Calculated properties

BaGa (I4/mmm), C_i^{0} defect, supercell size: 64 atoms | DFT-r2SCAN | largest shift of a host atom 0.151 Å
Ga6NP5 (C222), O_i^{0} defect, supercell size: 24 atoms | DFT-r2SCAN | largest shift of a host atom 0.441 Å
AsGa7InP7 (Cm), As_i^{0} defect, supercell size: 32 atoms | DFT-HSE06 | largest shift of a host atom 0.824 Å
Hf2N6YZr3 (P-1), N_i^{0} defect, supercell size: 36 atoms | DFT-r2SCAN | largest shift of a host atom 0.676 Å
Cs2KMoF6 (Fm-3m), neutral F vacancy, 30-atom cell | DFT-r2SCAN | largest shift of a host atom 0.150 Å
AlAu2Mg3Y3 (P-62m), Mg_i^{0} defect, supercell size: 27 atoms | DFT-r2SCAN (remark: doubtful: the result may have an error that comes from the set-up or the analysis) | largest shift of a host atom 2.130 Å
CaHPZn (R-3m), Zn_i^{0} defect, supercell size: 32 atoms | DFT-r2SCAN | largest shift of a host atom 0.115 Å
CdCsKSn (Amm2), Cs_i^{0} defect, supercell size: 32 atoms | DFT-r2SCAN | largest shift of a host atom 2.341 Å
As3Ca2Rh4Ti (P-4m2), Ca_i^{0} defect, supercell size: 30 atoms | DFT-r2SCAN | largest shift of a host atom 2.018 Å
AlGa4Y (Pmma), Al_i^{0} defect, supercell size: 48 atoms | DFT-PBEsol | largest shift of a host atom 0.768 Å
GeC (P2/m), neutral Ge vacancy (site 2 of 2), 32-atom cell | rVV10 (remark: doubtful: the cell, or its vacuum, may be too small for this result) | largest shift of a host atom 0.894 Å
ordered Sr0.25Ca0.75Pd (P4/mmm), Ca_i^{0} defect, supercell size: 32 atoms | DFT-r2SCAN | largest shift of a host atom 1.320 Å
F6LiV (C2/m), He_i^{0} defect, supercell size: 32 atoms | DFT-r2SCAN | largest shift of a host atom 0.159 Å
CaPbSr2Te4 (P2/m), O_i^{0} defect, supercell size: 32 atoms | DFT-r2SCAN | largest shift of a host atom 0.492 Å
In4GaAs3Sb2 (Cm), neutral As interstitial, 30-atom cell | DFT-r2SCAN | largest shift of a host atom 1.132 Å
RbEuAsS3 (P21/c), neutral H interstitial, 24-atom cell | DFT-PBEsol | largest shift of a host atom 0.389 Å
GeNiP3 (Cc), B_i^{0} defect, supercell size: 30 atoms | DFT-r2SCAN | largest shift of a host atom 0.691 Å
antiperovskite Co3NPd, H_i^{0} defect, supercell size: 35 atoms | DFT-r2SCAN | largest shift of a host atom 0.027 Å
C2MoSiTi2 (P-6m2), Ti_i^{0} defect, supercell size: 48 atoms | DFT-r2SCAN | largest shift of a host atom 1.885 Å
CsAlC2O6 (R-3), neutral Ar interstitial, 40-atom cell | DFT-HSE06 | largest shift of a host atom 0.337 Å
Sc2Rh5GaB2 (P4/mbm), neutral Ga-on-Rh antisite (14-fold site), 40-atom cell | DFT-r2SCAN | largest shift of a host atom 0.090 Å
AgCl6Ta (R-3), Cl_i^{0} defect, supercell size: 32 atoms | DFT-r2SCAN | largest shift of a host atom 1.224 Å
MoO12W4 (I4/mmm), O_i^{0} defect, supercell size: 34 atoms | DFT-r2SCAN | largest shift of a host atom 0.836 Å
Ge3Si7Sn4 (P1), V_Si^{0} defect (site 7 of 7), supercell size: 28 atoms | DFT-r2SCAN | largest shift of a host atom 2.322 Å